First-principles data

Cd3S2Se (space group P3m1) (biaxially strained by -2% in the (0001) plane) was studied in Stillinger-Weber (force field) (remark: without LO-TO splitting), where its top optical phonon equals 381 cm-1.
PtNi2GeSi2 (space group Pmm2) was studied in PET-OMat-S (machine-learned potential) (remark: without LO-TO splitting), where its top optical phonon equals 415 cm-1.